formula & case & method & kinetic energy of the Br along the normal (at 14.8 fs) [eV] & kinetic energy of the Br along the normal (at 28.3 fs) [eV] & kinetic energy of the Br along the normal (at 43.3 fs) [eV] & kinetic energy of the Br along the normal (at 58.3 fs) [eV] & kinetic energy of the Br along the normal (at 76.3 fs) [eV] & kinetic energy of the Br along the normal (at 92.8 fs) [eV] \\
\hline
aminated monoclinic HfO2(001), with 3.8 bridging NH2 and 3.8 bridging OH per nm², then modified (NH2 replaced by Br: 0.9 per nm²) & recoil ejection of Br from the surface, individual trajectory of bromine recoiling perpendicularly outward from 0.19 Å below the slab's highest atom, initial kinetic energy 5.912 eV, 1 Br–Hf bond to the surface, 0 K, 1.06 nm² cell & r²SCAN molecular dynamics & 5.47 & 4.88 & 4.35 & 3.92 & 3.50 & 3.19 \\